DFT results

With HSE06, we obtain for a neutral titanium vacancy (site 2 of 2) in hexagonal Ti<sub>4</sub>InN<sub>2</sub>S [No. 187] (pure-element reservoirs, 32-atom supercell) (remark: doubtful: it includes the strain energy of another functional's geometry) a formation enthalpy of 2.8 eV.
Calculations on a neutral arsenic-on-aluminum antisite (site 2 of 5) in monoclinic In<sub>2</sub>Al<sub>5</sub>As<sub>6</sub>Sb [No. 8] (supercell of 42 atoms) with DD-r2SCANH yield a theoretical largest gap near E<sub>F</sub> of 1.278 eV and a theoretical electronic gap between occupied and empty levels of 1.278 eV.
With PBEsol, we obtain for the (110) surface of tetragonal TiAu<sub>2</sub>Cu [No. 123] (8.4 Å thick film) a vacuum work function of 4.6 eV.
Calculations on the (100) surface of monoclinic Ru<sub>5</sub>Rh [No. 12] (12.3 Å thick film) with PET-OMat-S (machine-learned potential) yield a surface energy of 3.1 J/m^2.
With HSE06, we obtain for the (100) surface of monoclinic RuSnSe [No. 14] (11.8 Å thick film) a conduction band minimum below the vacuum level of 3.8 eV.
With HSE06, we obtain for copper at the germanium position in trigonal Ca<sub>3</sub>ZnAl<sub>3</sub>Ge<sub>2</sub> [No. 157] (site fraction 1/6) a DOS near E<sub>F</sub> (about ±0.4 eV) of 0.271 states/eV per atom.
Calculations on a (110) film of MgSbSe2Br (about 11 Å thick (on the ordered crystal's own axes), with Cl for the outermost Br) with r2SCAN yield a theoretical minimum direct energy gap of 2.015 eV.
Calculations on the (100) surface of tetragonal CdSn<sub>4</sub>Te<sub>5</sub> [No. 87] (19.7 Å thick film) with r2SCAN yield a DOS near E<sub>F</sub> (about ±0.2 eV) of 0.082 states/eV per atom.
With LDA, we obtain for the (11-20) surface of trigonal NaLiBe<sub>2</sub>As<sub>2</sub> [No. 164] (9.5 Å thick film) (remark: doubtful: it includes the strain energy of another functional's geometry) a surface energy of 0.7 J/m^2.
In experiments on bulk Ni (Fm-3m), the band gap is 0 eV (a metal, no gap). Calculations on the (10-11) surface of hexagonal close-packed Ni (7.5 Å thick film) with PBEsol yield a theoretical bandgap of 0.0 eV.
Calculations on vanadium at the titanium position in Ni3Sn-type Ti<sub>3</sub>In (site fraction 1/18) with r2SCAN yield a substitutional energy of 0.5 eV.
Calculations on Sb substituting for Sn in Sc3Pd2NiSn3 [P31m] (1 in 9) with HSEsol yield a DOS near E<sub>F</sub> (about ±0.4 eV) of 0.273 states/eV per atom.